{"compound": "low-density a-InGaZnO4 (ρ = 5.24 g/cm³)", "system": "O atom (bonded to 1 In and 2 Ga; 3.73 Å from the defect) at an O vacancy holding two H (charge +2; as one H on metal and a hydroxyl; the missing O was bonded to 2 Ga and 2 Zn; nearest metals Ga at 1.8 Å, Ga at 1.9 Å, Zn at 2.6 Å, Zn at 3.4 Å and Zn at 3.6 Å)", "method": "HSE06 on r2SCAN geometries", "remark": "such values missed their lab check; a learned potential made the glass; includes a lasting rearrangement of the glass", "C_Q(¹⁷O) [MHz]": 5.60}